ZnAlBS4 (No. 82) | r2SCAN + spin-orbit coupling | spin-orbit-induced spin splitting in the valence band: 5 meV | conduction-band spin splitting Δ_c: 0.00 meV
Ba2PdAg3In4 (No. 115) | r2SCAN | volume per atom: 26.5 Å³ per atom